Simulation summary

Crystal  Symmetry  Case  Theory  Remark  Result
CH3O/Ir(211) precovered with hfac at a density of 1.6 nm⁻²  -  1.82 nm² cell, hfac: hexafluoroacetylacetonate  RPBE//rev-vdW-DF2  the same calculation in rev-vdW-DF2 missed its lab check on clean surfaces  formation energy (against CH4(g), H2O(g) and H2(g)) 0.69 eV
alpha-alumina  -  germanium-calcium pair (Ge_Al–Ca_Al), charge +1, spin 1/2, about C1 symmetry, nucleus: O with 4 Al at 1.87 to 2.18 Å and 1 O at 2.12 Å, with the most spin  r2SCAN on HSE06 geometries  in a test radical the isotropic part was over 25% off the all-electron value  isotropic ¹⁷O hyperfine coupling a -78.7 MHz; axial ¹⁷O hyperfine coupling b (A∥ = a + 2b) -74.0 MHz
amorphous In-Ga-Zn oxide (In:Ga:Zn = 4:1:1)  -  O atom (of those within 4 Å) whose 1s level changes most at interstitial H (charge -1)  HSE06 ΔSCF on r2SCAN geometries  not checked against measurements; a learned potential made the glass; some sites aren't minima in HSE06; some sites include a lasting rearrangement of the glass; most sites probably have a lower form  scatter (1σ) of the core-level O 1s binding-energy shift (over 28 sites) 0.43 eV
TiN(111) with a complete NH monolayer at the would-be N positions  -  F atom (bonded to Ti of the surface) of reacted NF3 (split into F2HN (with H from the slab, with no bond to the surface) and F (on Ti)), coverage 1.08 per nm²  RPBE ΔSCF on r2SCAN+rVV10 geometries  not checked against measurements; an idealized termination; other products may be lower  core-level F 1s binding-energy shift (relative to F bonded to N in gaseous NF3, after adding the adsorbate-free surface's work function) -7.29 eV
a shorted capacitor of polar (Pca21) Hf0.5Zr0.5O2 (001) between Ti-ended TiN(111) electrodes  -  8 cation planes thick, ordered alloy, rock-salt TiN strained to fit the film, abrupt single-domain model, polarization counted from cubic fluorite, with La in place of all the outermost cations and 1/2 O removed for each outermost cation at its top interface, polarized away from the top interface, at the interface that the polarization points toward  r2SCAN+rVV10  not checked against measurements; the film became distorted at an interface; the film reconstructed here  areal density of contacts from the film's O to the electrode's Ti 22.7 per nm²; shortest length of contacts from the film's O to the electrode's Ti 2.08 Å; mean length of contacts from the film's O to the electrode's Ti 2.18 Å; areal density of contacts from the film's Hf to the electrode's Ti 12.6 per nm²; shortest length of contacts from the film's Hf to the electrode's Ti 2.87 Å; mean length of contacts from the film's Hf to the electrode's Ti 3.28 Å
non-crystalline In–Ga–Zn oxide with [In]:[Ga]:[Zn] = 4:2:3  -  O atom (bonded to 3 In and 1 Zn; 3.11 Å from the defect) at an O vacancy with one H 3.5 Å away (charge -1; as H on metal; the missing O was bonded to 3 In and 1 Zn; the metals nearest to the vacant site are In at 1.9 Å, In at 2.2 Å, In at 2.2 Å, In at 2.4 Å and Zn at 2.9 Å)  r2SCAN meta-GGA  not checked against measurements; a learned potential made the glass; it may ionize in a larger cell; metals trap two of the electrons, and in HSE06 such forms are almost never as stable as charge +1; without the cell's charged background, about 0.2 eV higher per unit of positive charge; with the core hole its sign may differ  initial-state O 1s binding-energy shift (relative to its element's mean in the defect-free film) -0.11 eV; initial-state O 1s binding-energy shift (relative to the same atom without the defect) 0.07 eV
low quartz (silica)  -  vacancy-sulfur pair (V_Si–S_O), charge +1, spin 1/2, about C1 symmetry, nucleus: S with 2 O at 1.57 to 1.59 Å, part of the defect and with the most spin  r2SCAN on HSE06 geometries  this charge is never the stable one  net spin on the atom (in its Voronoi cell) 0.534 electrons
brookite TiO2 with 2 Ca for Ti and 2 O vacancies in 8 formula units  -  lowest arrangement found, stress-free, space group P1  HSE06 on r2SCAN+rVV10 geometries  not checked against measurements; the brookite cell is probably only metastable; the brookite cell is partly reconstructed; the brookite cell's phonons weren't tested  calculated band gap 4.67 eV
non-crystalline In–Ga–Zn oxide with [In]:[Ga]:[Zn] = 5:1:3  -  In atom (bonded to 6 O; 3.48 Å from the defect) at an O vacancy (charge +2; the missing O was bonded to 2 In and 2 Zn; nearest metals Zn at 2.4 Å, In at 2.6 Å, Zn at 2.6 Å, In at 2.7 Å and In at 3.3 Å)  HSE06 on r2SCAN geometries  such values missed their lab check, which had only other elements; a learned potential made the glass; includes a lasting rearrangement of the glass  quadrupole coupling C_Q of ¹¹⁵In -193 MHz
pristine ZrN(100)  -  ordered monolayer of the carboxylic acid C11H5F17O2 (R-COOH → RCOO* + ½ H2, R = 1H,1H,2H,2H-perfluorodecyl)  r2SCAN+rVV10 on rev-vdW-DF2 geometries  not checked against measurements; a small difference, which magnifies errors  reaction energy per added molecule (on going from 2.73 to 3.18 per nm², negative if favourable) -3.6 eV; reaction energy per added molecule (on going from 3.18 to 3.82 per nm², negative if favourable) -4.0 eV
bilayer of MoSiGeN4 (N-Ge-N-Mo-N-Si-N from the bottom) on MoSi2N4 in AbBcBbA AcCbCcA stacking  -  sites lettered from the bottom, anions in capitals, strained to a common lattice  DFT-LDA  not checked against measurements  energy relative to AbBcBbA BaAcAaB stacking 62.33 meV per unit cell; interlayer spacing between the facing atomic planes 3.552 Å; electrostatic potential step (vacuum above minus below) 556.1 mV
F-43m AlSb with [Ge_Al] = 1.1×10²¹ cm⁻³ (6.25% of Al sites)  -  periodic array of neutral dopants, at the undoped r2SCAN+rVV10 lattice, no spin-orbit coupling  TASK on r2SCAN geometries  not checked against measurements  shift of the valence band edge on doping (aligned at the host's cores) -0.028 eV; spectral weight kept by the valence band edge 99 %; share of the valence band edge on Ge 1.2 %; spin splitting of the valence band edge (minority minus majority) 0.030 eV; shift of the conduction band edge on doping (aligned at the host's cores) 0.010 eV; spectral weight kept by the conduction band edge 81 %
W(110) with no preadsorbed species  -  band of the antisymmetric Mo-Cl stretch of Cl bonded to Mo and W (one mode per cell) at the reacting site before the step MoCl4* → MoCl3* + Cl* (earlier: MoCl5 dissociates at its bond to Cl), 1.1 nm² cell  DFT (PBEsol)  not checked against measurements  infrared intensity (per cell, field normal to the surface) 0.0 km/mol
the product complex of the gas-phase ligand exchange Hf(N(CH3)2)4 + AlCl3 → Hf(N(CH3)2)3Cl + Al(N(CH3)2)Cl2  -  singlet  PBE0-D3(BJ)//ωB97X-D3(BJ)  not checked against measurements  enthalpy at 298 K relative to the separated reactants -264.2 kJ/mol
amorphous gallium zinc oxide with an atomic Ga:Zn ratio of 5:1  -  O atom (bonded to 2 Ga and 1 Zn at 1.81 to 2.02 Å), defect-free, quenched sample 5  r2SCAN meta-GGA  such values missed their lab check; a learned potential made the glass  quadrupole coupling C_Q of ¹⁷O 5.30 MHz; field-gradient asymmetry η 0.83
interstitial O near the interface of amorphous HfO2 on amorphous In2O3  -  0.3 Å into the amorphous HfO2 from interface 2, bonded to 1 Hf + 2 O at charge +2, bonded to 3 Hf at charge -2  TASK  one site in one model; the same calculation in HSE06 missed its lab check  effective correlation energy U (charge +1) -0.23 eV
amorphous indium gallium oxide with an atomic In:Ga ratio of 1:5  -  Ga atom (bonded to 4 O at 1.82 to 1.89 Å) (the 4th highest in coupling of 4 such), defect-free, quenched sample 4  HSE06 on r2SCAN geometries  such values missed their lab check; a learned potential made the glass  quadrupole coupling C_Q of ⁷¹Ga -12.0 MHz
GaAs (gallium arsenide)  -  phosphorus interstitial, charge +1  HSE06 (partly with r2SCAN force constants) + T-matrix  not checked against measurements; the defect's scattering is probably a little low; a charged defect's resonance can depend on the cell's size; from a small supercell, whose images affect the defect strongly  lowest resonant phonon-scattering frequency (sharp or broad, from the scattering phase shifts) 1.4 THz
conversion of [Ge(OH)6]²⁻ and C6H6O to [Ge(C6H5O)(OH)5]²⁻ and H2O in the aqueous phase  -  ligand, in any protonation state: phenolate  ωB97M-V/C-PCM//B3LYP-D4 with no outer waters  not checked against measurements, and ωB97M-V/SMD's mean absolute error on binding constants is 9.3 log units  log10 of the equilibrium constant at 25 °C 1.2
ScCp3 adsorbed on Al/Sc-terminated Al3Sc(111) precovered with 2.5 (Cp) per nm²  -  2.03 nm² cell  r2SCAN+rVV10//rev-vdW-DF2  the same calculation in rev-vdW-DF2 missed its lab check on clean surfaces; the surface itself rearranges; an adsorbed state may be short-lived  adsorption energy (negative if bound) -0.93 eV; change in adsorption energy from the clean surface (positive if weaker) 0.55 eV
non-crystalline In–Ga–Zn oxide with [In]:[Ga]:[Zn] = 5:1:6  -  O atom (bonded to 1 Ga and 2 Zn; 3.88 Å from the defect) at interstitial H (charge -1; as a hydroxyl; nearest metals Zn at 2.4 Å, In at 2.4 Å, Zn at 2.4 Å, In at 2.5 Å and Zn at 2.9 Å)  r2SCAN meta-GGA  not checked against measurements; a learned potential made the glass; the structure isn't a minimum in HSE06; it may ionize in a larger cell; metals trap two of the electrons, and in HSE06 such forms are almost never as stable as charge +1; without the cell's charged background, about 0.2 eV higher per unit of positive charge; with the core hole its sign may differ  initial-state O 1s binding-energy shift (relative to its element's mean in the defect-free film) 0.13 eV; initial-state O 1s binding-energy shift (relative to the same atom without the defect) 0.13 eV
reactant complex (RC) of the protolysis Nb(CH3)3Cl2(g) + HCOOH(g) → Nb(HCOO)(CH3)3Cl(g) + HCl(g)  -  singlet  ωB97X-D3(BJ)  -  Nb-Cl distance (bond that the reaction breaks) 2.40 Å; Nb-Cl Mayer bond order (bond that the reaction breaks) 0.94; H-O distance (bond that the reaction breaks) 0.99 Å; H-O Mayer bond order (bond that the reaction breaks) 0.89; Nb-O distance (bond that the reaction forms) 2.57 Å; Nb-O Mayer bond order (bond that the reaction forms) 0.18
Sc(N(CH3)2)3 + O → Sc(CH3NCH2)(N(CH3)2)2 + OH in the gas phase  -  -  r2SCAN-D4//ωB97X-D3(BJ)  the same calculation in ωB97M-V missed its lab check on transition metals' reaction enthalpies  reaction enthalpy at 298 K -111.7 kJ/mol
trigonal Te  P3121  interstitial Pd  r2SCAN+rVV10  -  Bader charge of the Pd atom (defect charge +2) -0.13 e; Bader charge of the Pd atom (defect charge 0) -0.19 e
AlH(CH3)I adsorbed on Al/Cu-terminated η2-CuAl(001) (axes b < c < a)  -  -  rev-vdW-DF2  -  zero-point energy change on adsorption 0.04 eV; net Bader charge on the adsorbate -0.32 e; work function change on adsorption (one adsorbate per 1.23 nm²) 0.15 eV; highest harmonic wavenumber of the adsorbate 3016 cm-1
Ni(CH2CHCH2)2(ads) → Ni(CH2CHCH2)(CH2CCH2)(ads) + H(ads) on NiSi2(111) (Si termination, Ni precoverage 15.6 nm⁻²)  -  1.15 nm² cell  r2SCAN+rVV10//rev-vdW-DF2  the same calculation in rev-vdW-DF2 missed its lab check on clean surfaces' barriers; it binds differently on the clean surface  energy of the transition state less that on the clean surface, both relative to the gas -0.22 eV
non-crystalline In–Ga–Zn oxide with [In]:[Ga]:[Zn] = 1:1:2  -  Ga atom (neighbours O at 1.84, 1.84, 1.88 and 1.90 Å; nearest metal In at 3.08 Å; 6.63 Å from the defect) at an O vacancy holding one H (charge 0; as H on metal; the missing O was bonded to 2 Ga and 1 Zn; nearest metals Ga at 1.5 Å, Zn at 2.0 Å, In at 3.0 Å, Zn at 3.2 Å and Zn at 3.3 Å)  LAK on r2SCAN geometries  not checked against measurements; a learned potential made the glass; the isotropic part lacks core polarization; this form is never the stable one in HSE06  isotropic ⁶⁹Ga hyperfine coupling 143 MHz; principal ⁶⁹Ga hyperfine value (smallest in size) 138 MHz; principal ⁶⁹Ga hyperfine value (middle in size) 138 MHz; principal ⁶⁹Ga hyperfine value (largest in size) 153 MHz
bare zinc-blende ZnS(110)  -  intact adsorbed SiMe3Cl, coverage 0.82 per nm²  r2SCAN on r2SCAN+rVV10 geometries  -  shift of the vacuum level by the adsorbate (relative to the adsorbate-free surface) -0.92 eV
(0001) face of beta-Si3N4 bearing 6.0 OH and 6.0 NH species per square nanometre  -  O atom (bonded to N and Si of the surface; accepting an H bond from O) of adsorbed atomic O, coverage 0.67 per nm²  r2SCAN ΔSCF on r2SCAN+rVV10 geometries  its lab check passed, but had no case like this; the surface is metastable, as it has a lower form; a bond of the surface opens; less sure, as electrons probably drifted into a level that the hole pulls down  core-level O 1s binding energy (from the vacuum level of the adsorbate-free surface, calibrated to one measured line) 538.55 eV
SiHCl3 adsorbed on the CO-precovered Si-terminated Mo3Si(110) surface (3.0 CO/nm²)  -  1.35 nm² cell  r2SCAN+rVV10//rev-vdW-DF2  the same calculation in rev-vdW-DF2 missed its lab check on clean surfaces  adsorption energy (negative if bound) -0.59 eV; change in adsorption energy from the clean surface (positive if weaker) -0.07 eV
the reaction Hf(HN(CH3)2)(N(CH3)2)CpN* → Hf(N(CH3)2)CpN* + HN(CH3)2* on Hf/N-terminated HfN(100)  -  -  r2SCAN+rVV10//rev-vdW-DF2  the same calculation in rev-vdW-DF2 missed its lab check; the barrier may be far too high, as the path may not begin at the reactant's lowest pose; no saddle, as the path falls straight to the products  energy of the proposed path's top above the adsorbed reactant 1.22 eV
NbC (niobium carbide)  No. 225  diffusion of interstitial chromium  PBEsol on r2SCAN geometries  not checked against measurements; the ideal crystal is unstable in this method  migration barrier (in all three dimensions) 1.24 eV; solution energy at the highest saddle (against bulk Cr) 7.13 eV